ruthenium silicide Ru5Si3 in Pbam, No. 55 by LDA → average DOS within approximately ±0.4 eV of the Fermi level 0.711 states/eV per atom
NbSiC2 in P3m1, No. 156, Sb on the Nb site (site 1 of 2), sublattice concentration 1/8 by r2SCAN → unit-cell parameter a 3.224 Å, cell parameter along the c axis 11.02 Å, avg. dopant–NN distance (4 neighbors) 2.130 Å, relative variation of the volume per atom 0.900 %
CrMnP2S6 in C2, No. 5, isolated sheet, 2 layers thick by LDA → average DOS within approximately ±0.2 eV of the Fermi level 0.267 states/eV per atom, electron spin polarization in an energy window around EF -39.04 %, largest single-site spin moment (m_max) 4.270 Bohr magnetons
hexagonal Ag2O, (10-11) slab, 12.1-Å-thick slab by PBE → nearest-neighbor distance averaged over all atoms 2.293 Å, film thickness (nucleus to nucleus) 9.925 Å, minimum atomic pair distance r_min 2.232 Å
MgZnTe2 in Cm, Ag substituting for Mg (site 1 of 2), 25% Ag by LDA → calculated largest energy gap near the Fermi level 1.131 eV, calculated gap between the highest occupied and lowest unoccupied levels 0.000 eV
titanium niobium vanadium nitride Ti2NbVN4 in Pmmm, No. 47, H on the N site (next to 2 Nb and 4 Ti), 6.25% H-doped by r2SCAN → unit-cell parameter a 3.005 Å, b 4.242 Å, cell parameter along the c axis 6.013 Å, avg. dopant–NN distance (6 neighbors) 2.113 Å, relative variation of the volume per atom -0.656 %
V2N3 in P-3m1, (10-10) surface, 4.8 Å film by PBEsol → nearest-neighbor distance averaged over all atoms 1.657 Å, film thickness (nucleus to nucleus) 3.441 Å, minimum atomic pair distance r_min 1.269 Å
scandium indium aluminum nitride ScIn2AlN4 in P2/m, No. 10 by mBJ → harmonic average of the effective mass of holes over crystal directions 0.529 m0
GeSi2O6 in C2, No. 5, Bi on the Ge site, sublattice concentration 1/4 by HSE06@PBE → calculated largest energy gap near the Fermi level 3.497 eV, calculated gap between the highest occupied and lowest unoccupied levels 1.507 eV, cell spin magnetic moment 1 Bohr magnetons, largest single-site spin moment (m_max) 0.150 Bohr magnetons
Ca4SnPbO8 in P2/m by PBEsol → formation energy -2.46 eV/atom
KCaCO3F in P-6m2, No. 187, (11-20) slab, 5.2-Å-thick slab by WC → ionization energy 5.33 eV
KHgAs in P63/mmc, (11-20) surface, 4.5 Å film by PBEsol → surface energy 0.39 J/m2